formula & system & functional & remark & (0/2-) CTL below the CBM [eV] & (0/-) CTL below the CBM [eV] & (-/2-) CTL below the CBM [eV] \\
\hline
molecular O$_{2}$ at an interstitial site in a-InGaZnO$_{4}$ with a reduced density of 5.53 g/cm³ & site next to a void, relaxing at q = 0 to triplet O$_{2}$ with no O–metal bonds & HSE06 (relaxed in HSE06) & a learned potential made the glass; not checked against measurements, and a related check on crystals missed; one site in one model; includes a lasting rearrangement of the glass & 0.05 & 0.05 & 0.05 \\